Simulation summary

- HF adsorbed on bare RuO2(110), coverage 0.85 per nm², reacted: split into F (on Ru) and H (on O), 1 F-H bond opened: rev-vdW-DF2 shortest F(adsorbate)-Ru(surface) bond length 1.95 Å
- F(ads) on bare Ru(10-10), atomic adsorption, adsorbate loading of 1.09 per nm²: rev-vdW-DF2 shortest F(adsorbate)-Ru(surface) bond length 2.12 Å
- HF on the bare RuAl(110) surface, undissociated, 1.00 molecules/nm²: r2SCAN+rVV10 (remark: at best metastable, as a reacted form is lower in r2SCAN+rVV10) shortest F(adsorbate)-Ru(surface) bond length 2.54 Å, largest adsorption-induced change in F-H bond length 0.027 Å